Calculated properties

Within RPBE on rescaled PBEsol geometries, a kink in the step along [1-11] on the (110) surface of Ta (Im-3m) (unreconstructed, from the vicinal (13 11 -4) and (11 7 -2) surfaces with kinks 9.5 and 7.6 Å apart and terraces 9.6 and 9.0 Å wide, mean of its two sorts of kink) (remark: the same calculation in r2SCAN+rVV10 missed its lab check; not converged with the slab's thickness or the k-mesh) is found to have a kink formation energy E_k of 98 meV, an inverse linear density of thermal kinks estimated at 25 °C with no kink–kink interaction of 6.6 nm, an inverse linear density of thermal kinks estimated at 200 °C with no kink–kink interaction of 1.8 nm and an inverse linear density of thermal kinks estimated at 400 °C with no kink–kink interaction of 1.0 nm.